Computed values

r2SCAN meta-GGA gives Pb2P2S6 [P21/c] a formation energy of -0.5 eV per atom.
r2SCAN meta-GGA gives Er3Zn4Si4 [P-6m2] a formation energy of -0.5 eV per atom.
r2SCAN+U gives monoclinic Tm2V2O7 [P21, no. 4] a formation energy of -3.3 eV per atom.
r2SCAN meta-GGA predicts that tetragonal Rh2HfGe [I4/mmm, no. 139] has a formation energy of -0.8 eV per atom.